With r2SCAN, we obtain for tungsten carbide (space group P-6m2) (WC-type structure, under hydrostatic tension) an interatomic distance of the most elongated W-C neighbor pair at 10% average linear strain of 2.414 Å.